## (11-20)-oriented CsNaHgF6 surface [P312, #149], 11.8 Å thick
DFT-PBEsol results
mean nearest-neighbour (NN) spacing: 2.131 Å
extent of the slab's atomic coordinates along the surface normal: 11.21 Å
min. internuclear distance: 1.938 Å

## (010)-oriented Au2ZnAl2 surface [Pmmn, #59], 8.7 Å thick
DFT-r2SCAN results
mean nearest-neighbour (NN) spacing: 2.543 Å
extent of the slab's atomic coordinates along the surface normal: 6.642 Å
min. internuclear distance: 2.506 Å